| compound | system | method | remark | change in hafnium 4f binding energy from its perfect-crystal value [eV] |
|---|---|---|---|---|
| m-hafnium(IV) oxide | S_{O}-V_{O}, charge -2, on the O site with 3 Hf at 2.04 to 2.14 Å, atom: Hf with 5 O at 2.08 to 2.24 Å and 1 S at 2.41 Å, 2.1 Å from the defect | PBEsol ΔSCF on r²SCAN geometries | such values missed their lab check, which had only other elements; the frozen core may make Hf's shifts 10 to 20% too large; less sure, as charge may have moved towards the hole | -1.80 |